Simulation summary

compound; symmetry; theory; result
Cr1 In5 Y1; #123; r2SCAN meta-GGA; "Bader partial charge averaged over Y sites 1.50 e; Bader partial charge averaged over Cr sites 0.37 e; Bader partial charge averaged over In sites -0.37 e"
C10H10ClNO3; #4; r²SCAN+rVV10; "Bader partial charge averaged over C sites 0.39 e; Bader partial charge averaged over H sites 0.13 e; Bader partial charge averaged over O sites -1.20 e; Bader partial charge averaged over N sites -1.32 e; Bader partial charge averaged over Cl sites -0.25 e"
Ag1 Sc2 Y6; #136; r2SCAN meta-GGA; "Bader partial charge averaged over Y sites 0.72 e; Bader partial charge averaged over Sc sites -1.04 e; Bader partial charge averaged over Ag sites -2.27 e"
Au2 Ga2 La1 Zn1; #164; r2SCAN meta-GGA; "Bader partial charge averaged over La sites 1.56 e; Bader partial charge averaged over Au sites -1.09 e; Bader partial charge averaged over Zn sites 0.43 e; Bader partial charge averaged over Ga sites 0.10 e"
YPd3Au4; Immm; r2SCAN meta-GGA; "Bader partial charge averaged over Y sites 1.79 e; Bader partial charge averaged over Pd sites -0.29 e; Bader partial charge averaged over Au sites -0.23 e"
Ba1 Ni3 S3; #176; r2SCAN meta-GGA; "Bader partial charge averaged over Ba sites 1.46 e; Bader partial charge averaged over Ni sites 0.47 e; Bader partial charge averaged over S sites -0.96 e"
Au3 Ir1 Zn6; #11; r2SCAN meta-GGA; "Bader partial charge averaged over Ir sites -0.99 e; Bader partial charge averaged over Au sites -0.62 e; Bader partial charge averaged over Zn sites 0.48 e"
Cu3 Te4; #12; r²SCAN+rVV10; "Bader partial charge averaged over Cu sites 0.18 e; Bader partial charge averaged over Te sites -0.14 e"
Si3 V3 W2; #72; r2SCAN meta-GGA; "Bader partial charge averaged over V sites 0.86 e; Bader partial charge averaged over W sites 0.08 e; Bader partial charge averaged over Si sites -0.91 e"
ordered AgTe0.5S0.5; #5; r2SCAN meta-GGA; "Bader partial charge averaged over Ag sites 0.34 e; Bader partial charge averaged over Te sites -0.05 e; Bader partial charge averaged over S sites -0.64 e"
Ca2 Cr1 N4 Zn1; #31; r2SCAN meta-GGA; "Bader partial charge averaged over Ca sites 1.51 e; Bader partial charge averaged over Zn sites 1.07 e; Bader partial charge averaged over Cr sites 1.78 e; Bader partial charge averaged over N sites -1.47 e"
Ag1 Ru4 Ti5; #123; r2SCAN meta-GGA; "Bader partial charge averaged over Ti sites 1.41 e; Bader partial charge averaged over Ru sites -1.51 e; Bader partial charge averaged over Ag sites -1.02 e"
Ga4 Ho1 Ni1; #63; r2SCAN meta-GGA; "Bader partial charge averaged over Ho sites 1.53 e; Bader partial charge averaged over Ni sites -0.76 e; Bader partial charge averaged over Ga sites -0.19 e"
SrNi2Pt3; P6/mmm; r2SCAN meta-GGA; "Bader partial charge averaged over Sr sites 1.44 e; Bader partial charge averaged over Ni sites 0.20 e; Bader partial charge averaged over Pt sites -0.61 e"
Cl1 I2 Sc1; #12; r²SCAN+rVV10; "Bader partial charge averaged over Sc sites 1.87 e; Bader partial charge averaged over I sites -0.59 e; Bader partial charge averaged over Cl sites -0.70 e"
MgTi2O4; P21; r²SCAN+U; "Bader partial charge averaged over Mg sites 1.76 e; Bader partial charge averaged over Ti sites 2.00 e; Bader partial charge averaged over O sites -1.44 e"
Al1 W1; #129; r2SCAN meta-GGA; "Bader partial charge averaged over W sites -1.10 e; Bader partial charge averaged over Al sites 1.10 e"
I6 Mn1 Rb1 Tl2; #1; r²SCAN+U+rVV10; "Bader partial charge averaged over Rb sites 0.83 e; Bader partial charge averaged over Tl sites 0.63 e; Bader partial charge averaged over Mn sites 1.19 e; Bader partial charge averaged over I sites -0.55 e"
SrNi6Al12; R-3m; r2SCAN meta-GGA; "Bader partial charge averaged over Sr sites 1.35 e; Bader partial charge averaged over Ni sites -3.07 e; Bader partial charge averaged over Al sites 1.42 e"
Mg2 Pd5 Sn1; #55; r2SCAN meta-GGA; "Bader partial charge averaged over Mg sites 1.61 e; Bader partial charge averaged over Pd sites -0.74 e; Bader partial charge averaged over Sn sites 0.51 e"
Ga1 La2 Rh4 Sb3; #115; r2SCAN meta-GGA; "Bader partial charge averaged over La sites 1.59 e; Bader partial charge averaged over Rh sites -0.85 e; Bader partial charge averaged over Ga sites 0.24 e; Bader partial charge averaged over Sb sites 0.00 e"
Br4 Cl1 Cs8 H3; #166; r²SCAN+rVV10; "Bader partial charge averaged over Cs sites 0.81 e; Bader partial charge averaged over H sites -0.77 e; Bader partial charge averaged over Br sites -0.83 e; Bader partial charge averaged over Cl sites -0.85 e"
C10H16O4; #2; r²SCAN+rVV10; "Bader partial charge averaged over C sites 0.31 e; Bader partial charge averaged over H sites 0.10 e; Bader partial charge averaged over O sites -1.16 e"
C32H28N6NiO4; #2; r²SCAN+rVV10; "Bader partial charge averaged over N sites -0.71 e; Bader partial charge averaged over H sites 0.06 e; Bader partial charge averaged over Ni sites 1.25 e; Bader partial charge averaged over C sites 0.12 e; Bader partial charge averaged over O sites -0.63 e"